{"compound": "BaH5O3Br", "space_group": "P4/nmm", "system": "fluorine substituting for oxygen (FO) (1-fold site), 1 in 12", "method": "r2SCAN+D3(BJ)", "substitutional energy [eV]": 1.8}
{"compound": "Bi3Te2S", "space_group": "P-3m1", "system": "Br substituting for S, 1 in 6", "method": "rVV10", "substitutional energy [eV]": -0.4}
{"compound": "In3GaP4", "space_group": "P-4m2", "system": "Ge substituting for Ga, 1 in 4", "method": "MACE-MPA-0+D3(BJ) (machine-learned potential)", "substitutional energy [eV]": 1.2}
{"compound": "L12-ordered CoPt3", "system": "iron substituting for cobalt (FeCo), 1 in 8", "method": "PBEsol", "substitutional energy [eV]": -0.5}
{"compound": "Cu2Sb-type MnAlGe", "space_group": "P4/nmm", "system": "iron substituting for aluminum (FeAl), 1 in 8", "method": "LDA", "remark": "doubtful: it includes the strain energy of another functional's geometry", "substitutional energy [eV]": 1.0}
{"compound": "YAuBi2", "space_group": "P4/mmm", "system": "tin substituting for bismuth (SnBi), 1 in 16", "method": "optB88-vdW", "remark": "doubtful: it includes the strain energy of another functional's geometry", "substitutional energy [eV]": -0.1}
{"compound": "Ti3NbMn4", "space_group": "Pmmm", "system": "tungsten substituting for titanium (WTi) (14-fold site), 1 in 12", "method": "HSE06", "substitutional energy [eV]": -0.8}
{"compound": "Sc2Ni12P7", "space_group": "P-6", "system": "Hf substituting for Sc (15-fold site), 1 in 4", "method": "r2SCAN", "substitutional energy [eV]": 0.6}
{"compound": "MoAl5", "space_group": "C2/c", "system": "iron substituting for aluminum (FeAl) (next to 9 Al and 3 Mo), 1 in 30", "method": "PET-OMat-S (machine-learned potential)", "substitutional energy [eV]": 0.5}
{"compound": "Hf3Si2", "space_group": "P4/mbm", "system": "lead substituting for hafnium (PbHf) (6-fold site), 1 in 18", "method": "PET-OMat-S (machine-learned potential)", "substitutional energy [eV]": 3.4}
{"compound": "chalcopyrite CuAlTe2", "system": "tin substituting for copper (SnCu), 1 in 10", "method": "HSE06", "remark": "doubtful", "substitutional energy [eV]": 3.0}
{"compound": "Ni2AgTe3", "space_group": "P-3m1", "system": "sulfur substituting for tellurium (STe), 1 in 18", "method": "r2SCAN", "substitutional energy [eV]": -0.4}
{"compound": "In3Ga2PSb4", "space_group": "Imm2", "system": "arsenic substituting for antimony (AsSb) (site 1 of 4), 1 in 12", "method": "r2SCAN", "substitutional energy [eV]": -0.2}
{"compound": "Hf2ZrTiN4", "space_group": "P4/mmm", "system": "Nb substituting for Zr, 1 in 4", "method": "PET-MAD-S 1.6 (machine-learned potential)", "substitutional energy [eV]": 1.4}
{"compound": "Zn4SSeTe2", "space_group": "R3m", "system": "antimony substituting for zinc (SbZn) (next to 3 S and 1 Te), 1 in 16", "method": "PBEsol", "substitutional energy [eV]": 2.3}
{"compound": "Ga7P2As5", "space_group": "I-4m2", "system": "bismuth substituting for arsenic (BiAs) (site 3 of 3), 1 in 10", "method": "PET-MAD-S 1.6 (machine-learned potential)", "substitutional energy [eV]": 1.3}